Calculated properties

am-InGaZnO₄, In atom (neighbours O at 2.05, 2.10, 2.11, 2.25, 2.33 and 2.64 Å; nearest metal Zn at 3.12 Å; 3.57 Å from the defect) at interstitial H (charge 0; as H on metal; nearest metals Zn at 1.7 Å, Zn at 2.7 Å, Zn at 2.8 Å, Ga at 2.9 Å and Zn at 3.0 Å) by r2SCAN (remark: a learned potential made the glass; this form is never the stable one in HSE06) → integrated s spin density within the atom's PAW sphere -0.001 electrons, p-electron spin moment of the atom within its PAW sphere -0.001 electrons, atomic d spin population ρd within the PAW radius 0.000 electrons